Within r²SCAN+rVV10, zinc blende BeO (variable-cell relaxation to zero stress) is found to have a unit-cell parameter a of 3.791 angstrom.
Within PBEsol, Al$_{0.75}$Sc$_{0.25}$N in the flat-constrained layered hexagonal phase containing charge-compensating vacancies on 2.08% of cation sites and 2.08% of N sites (0 GPa, Al$_{35}$Sc$_{12}$N$_{47}$ quasirandom supercell, single configuration) is found to have a unit-cell parameter a of 3.400 angstrom and a cell parameter c of 4.255 angstrom.
rock salt GaN with Be on 4.17% of the cation sites and Zr on 4.17% of the cation sites (stress-free, one quasi-random Ga44Be2Zr2N48 cell) was studied in r2SCAN (remark: not checked against measurements), where its unit-cell parameter a equals 4.241 angstrom.
Within r²SCAN+rVV10, strontium-doped Zn$_{0.67}$Mg$_{0.33}$O, hexagonal BN-like polymorph with planarity enforced, 4.17% cation-site doping (0 GPa, Zn$_{30}$Mg$_{16}$Sr$_{2}$O$_{48}$ quasirandom supercell, single configuration) (remark: not checked against measurements) is found to have a unit-cell parameter a of 3.469 angstrom and a cell parameter c of 4.388 angstrom.
Within r²SCAN+rVV10, perovskite SrTiO3 with 4 Pb for Sr in 8 formula units (one quasi-random cell, stress-free, space group P42mc, pseudocubic axes a ≤ b ≤ c) (remark: not checked against measurements) is found to have a cell parameter a of 3.897 angstrom, a b of 3.897 angstrom, a unit-cell edge length c of 4.005 angstrom, a V/Z of 60.82 Å³ and an average cation–anion–cation bond angle between linked octahedra of 169.8 degrees.
Within LDA, rock-salt MgO with 8 Zn for Mg in 16 formula units (one quasi-random cell, stress-free, space group P1, pseudocubic axes a ≤ b ≤ c) (remark: not checked against measurements) is found to have a cell parameter a of 4.189 angstrom, a b of 4.191 angstrom, a unit-cell edge length c of 4.191 angstrom, a V/Z of 18.39 Å³ and a largest departure of a unit-cell angle from 90° of 0.1 degrees.
Within HSE06, polar orthorhombic (Pca21) ZrO2 with N on 1.56% of the anion sites and H on 1.56% of the anion sites (stress-free, Zr32O62NH cell) (remark: not checked against measurements) is found to have a unit-cell parameter a of 5.264 angstrom, a lattice parameter b of 5.058 angstrom and a cell parameter c of 5.089 angstrom.
layered hexagonal AlN co-doped with 8.33 cat% Be and 8.33 cat% Hf, held flat (0 GPa, Al$_{40}$Be$_{4}$Hf$_{4}$N$_{48}$ quasirandom supercell, single configuration) was studied in r2SCAN (remark: not checked against measurements), where its unit-cell parameter a equals 3.301 angstrom and its cell parameter c equals 4.241 angstrom.
Within r2SCAN, Ba-substituted polar orthorhombic HfO$_{2}$ with Ba on 6.25% of cation sites and 3.12% of the O sites vacant to compensate it ((111) film, in-plane biaxial strain +2%, a single quasi-random Hf$_{30}$Ba$_{2}$O$_{62}$ configuration) (remark: not checked against measurements) is found to have a unit-cell parameter a of 5.296 angstrom, a lattice parameter b of 5.080 angstrom and a cell parameter c of 5.157 angstrom.
Within PBEsol, zinc blende AlN with Sr on 4.17% of the cation sites and Ti on 4.17% of the cation sites (stress-free, one quasi-random Al44Sr2Ti2N48 cell) (remark: not checked against measurements) is found to have a unit-cell parameter a of 4.431 angstrom.
Within r²SCAN+rVV10, polar orthorhombic (Pca21) HfO2 with Sr on 3.12% of the cation sites and W on 3.12% of the cation sites (stress-free, one quasi-random Hf30SrWO64 cell) (remark: not checked against measurements) is found to have a unit-cell parameter a of 5.245 angstrom, a lattice parameter b of 5.033 angstrom and a cell parameter c of 5.060 angstrom.
rock-salt MgO:Zr,Li with 2 Zr_Mg and 4 Li_Mg in 16 formula units (stress-free C2/m structure, most stable ordering found, pseudocubic frame with a ≤ b ≤ c) was studied in PBEsol (remark: not checked against measurements), where its cell parameter a equals 4.254 angstrom, its b equals 4.257 angstrom, its unit-cell edge length c equals 4.257 angstrom, its V/Z equals 19.28 Å³ and its largest departure of a unit-cell angle from 90° equals 0.2 degrees.
Within r2SCAN, zinc-blende AlN co-doped with 2.08% Ca on the cation sublattice and 2.08% O on the anion sublattice (0 GPa, Al$_{47}$CaN$_{47}$O quasirandom supercell, single configuration) (remark: not checked against measurements) is found to have a unit-cell parameter a of 4.386 angstrom.
iron-doped wurtzite AlN (8.33% of cation sites) (0 GPa, Al$_{44}$Fe$_{4}$N$_{48}$ quasirandom supercell, single configuration) was studied in LDA (remark: not checked against measurements), where its unit-cell parameter a equals 3.096 angstrom and its cell parameter c equals 4.958 angstrom.
Within r²SCAN+rVV10, layered hexagonal (held flat) GaN with Mg on 25% of the cation sites and Ge on 25% of the cation sites (stress-free, one quasi-random Ga24Mg12Ge12N48 cell) (remark: not checked against measurements) is found to have a unit-cell parameter a of 3.363 angstrom and a cell parameter c of 4.523 angstrom.
layered hexagonal Al$_{0.75}$Sc$_{0.25}$N (layers constrained to be planar) co-doped with 8.33% Be on the cation sublattice and 8.33% O on the anion sublattice (0 GPa, Al$_{32}$Sc$_{12}$Be$_{4}$N$_{44}$O$_{4}$ quasirandom supercell, single configuration) was studied in LDA (remark: not checked against measurements), where its unit-cell parameter a equals 3.332 angstrom and its cell parameter c equals 4.245 angstrom.
Within PBEsol, Nb-substituted perovskite KTaO$_{3}$ (2 Nb on Ta sites per 8 formula units) (a single stress-free quasirandom cell with Cm symmetry, pseudocubic lattice constants a ≤ b ≤ c) (remark: not checked against measurements) is found to have a cell parameter a of 3.988 angstrom, a b of 3.988 angstrom, a unit-cell edge length c of 3.993 angstrom, a V/Z of 63.50 Å³ and an average cation–anion–cation bond angle between linked octahedra of 176.9 degrees.
Within LDA, a (100) superlattice of anatase TiO2 and SiO2 (3 and 1 cation planes in turn, stress-free, space group Pmma, the ideal anatase cell's axes) (remark: not checked against measurements) is found to have a cell parameter a of 3.664 angstrom, a b of 3.696 angstrom, a unit-cell edge length c of 9.230 angstrom and a V/Z of 31.25 Å³.
B1 SrO with 4 substitutional Be on the Sr sublattice per 16-formula-unit supercell (SG P1, 1 SQS cell, unstressed, pc axes a ≤ b ≤ c) was studied in PBEsol (remark: not checked against measurements), where its cell parameter a equals 4.962 angstrom, its b equals 5.032 angstrom, its unit-cell edge length c equals 5.104 angstrom, its V/Z equals 31.61 Å³ and its largest departure of a unit-cell angle from 90° equals 6.5 degrees.
Within r2SCAN, layered hexagonal AlN co-doped with 25 cat% Be and 25 cat% Si, held flat (0 GPa, Al$_{24}$Be$_{12}$Si$_{12}$N$_{48}$ quasirandom supercell, single configuration) (remark: not checked against measurements) is found to have a unit-cell parameter a of 3.146 angstrom and a cell parameter c of 4.220 angstrom.
polar Pca2₁ ZrO$_{2}$ with cation-site fractions of 12.5% La and 6.25% Mo (0 GPa, Zr$_{26}$La$_{4}$Mo$_{2}$O$_{64}$ quasirandom supercell, single configuration) was studied in LDA (remark: not checked against measurements), where its unit-cell parameter a equals 5.279 angstrom, its lattice parameter b equals 5.093 angstrom and its cell parameter c equals 5.107 angstrom.
perovskite SrZrO3 with 6 Hf for Zr in 8 formula units (one quasi-random cell, stress-free, space group P21/m, pseudocubic axes a ≤ b ≤ c) was studied in PBEsol (remark: not checked against measurements), where its cell parameter a equals 4.069 angstrom, its b equals 4.079 angstrom, its unit-cell edge length c equals 4.079 angstrom, its V/Z equals 67.71 Å³, its average cation–anion–cation bond angle between linked octahedra equals 156.1 degrees and its largest departure of a unit-cell angle from 90° equals 0.5 degrees.
Within LDA, rutile TiO$_{2}$ with 1 Ti replaced by La and 1 interstitial lithium in a supercell of 16 formula units (energetically most favorable arrangement found, stress-free (P1), referred to the ideal rutile cell with a ≤ b) (remark: not checked against measurements; the rutile cell is partly reconstructed; the rutile cell can't hold a distortion that may lower it) is found to have a cell parameter a of 4.590 angstrom, a b of 4.636 angstrom, a unit-cell edge length c of 2.973 angstrom, a V/Z of 31.62 Å³ and a largest departure of a unit-cell angle from 90° of 0.7 degrees.
Within PBEsol, perovskite BaZrO3 with 2 Gd for Ba and 1 Ba vacancy in 8 formula units (lowest arrangement found, stress-free, space group Pmm2, pseudocubic axes a ≤ b ≤ c) (remark: not checked against measurements) is found to have a cell parameter a of 4.115 angstrom, a b of 4.116 angstrom, a unit-cell edge length c of 4.130 angstrom, a V/Z of 69.96 Å³ and an average cation–anion–cation bond angle between linked octahedra of 159.9 degrees.